Computed values

We ran transition-state theory on HSE06-D3(BJ)//r2SCAN+rVV10 on the reaction N-H* + HfCl4 → N-HfCl3* + HCl on β-Si₃N₄(0001) with 6.0 × 10¹⁴ cm⁻² OH and 6.0 × 10¹⁴ cm⁻² NH (1.50 nm² cell, gas at 10 Pa) (remark: r2SCAN+rVV10 missed its lab check on sticking probabilities; a higher saddle may lie on the way; a lower path may exist; includes a surface proton's move; other bonds change too; the slab has a lower form; with estimated vibrations) and found that its decadic logarithm of the rate coefficient in s⁻¹ for reaction out of the adsorbed state at 250 °C is -12.5.
We ran HSE06 on a Mg–H defect pair (Mg_Hf–Hᵢ) in monoclinic HfO₂ in P2₁/c (in its lowest form at each charge) (remark: the pair may not be bound; not checked against measurements) and found that its E(-/3-) - E_VBM is 4.72 eV, its linear pressure coefficient of ε(-1/-3) − E_VBM is 16 meV/GPa and its pressure coefficient of the energy separation from the (-1/-3) level up to the CBM is -16 meV/GPa.
We ran PBE0-D3(BJ)//ωB97X-D3(BJ) on the unimolecular decomposition of OAc(g) to CH₃CO(g) and O(g) (parent molecule: the neutral radical of the acetato ligand) (remark: not checked against measurements) and found that its bond cleavage energy at 0 K is 4.50 eV.
We ran PBEsol on HSE06 geometries on the mean line of the regular O atoms inside the β-Ga2O3 in a stack of amorphous SiO₂ layer on beta-Ga₂O₃(-201) (remark: one small model of the interface) and found that its RMS deviation of per-atom initial-state O 1s shifts from their mean is 0.23 eV.
When the reaction Si-N + NH3 → Si-NH2 + H-N of one molecule with one Si-N bond in glassy Hf₂Si₂O₅N₂ (at one 1.7 Å bond picked as typical, with the attacked Si bonded to 2 O and 2 N, and the leaving N to 3 Si at angles of 122° and 123° to the bond) is calculated with PBE0-D3(BJ) on r2SCAN+rVV10 geometries (remark: a learned potential made the glass; the attacked bond doesn't fully break; a higher saddle may lie on the way), the calculated transition-state band gap at Γ is 4.57 eV.
We ran transition-state theory on rev-vdW-DF2//r2SCAN+rVV10 on the reaction O-H* + Ru(cymene)(chd) → O-Ru(cymene)(chd·H)* (Ru(cymene)(chd) = (1,3-cyclohexadiene)(p-cymene)ruthenium) on SiOCH model surface of methylated a-SiO₂ (2.8 Si-CH₃/nm², 1.4 OH/nm²) (1.45 nm² cell, gas at 10 Pa) (remark: this method missed its lab check on sticking probabilities; a lower path may exist; one patch of a glass that a learned potential made; the product can fall back, so it assumes a further step that takes 1 s; the slab may have a lower form) and found that its base-10 logarithm of the per-site net rate in s⁻¹ at 150 °C, assuming no competing reactions is -12.0, its base-10 logarithm of the per-site net rate in s⁻¹ at 250 °C, assuming no competing reactions is -12.8, its base-10 logarithm of the per-site net rate in s⁻¹ at 350 °C, assuming no competing reactions is -13.4 and its base-10 logarithm of the per-site net rate in s⁻¹ at 450 °C, assuming no competing reactions is -13.7.
We ran PBE0-D3(BJ) on the gas-phase reaction Mn(OAc)2 → Mn(OAc) + OAc (remark: not checked against measurements; the functionals disagree widely) and found that its bond dissociation enthalpy at 298 K is 448.0 kJ mol⁻¹ and its molar reaction entropy Δ_rS_m at 298 K and 1 bar is 192 J/(mol K).
We ran PBEsol ΔSCF on r2SCAN geometries on an Al substitutional on Si (Al_Si) in sinoite (Si₂N₂O) (charge -1, atom: Si with 1 O at 1.58 Å and 3 N at 1.73 to 1.74 Å, 3.1 Å from the defect) (remark: such values missed their lab check; the frozen core may make Si's shifts 10 to 20% too large) and found that its Si 2p BE shift vs. pristine crystal is -0.97 eV.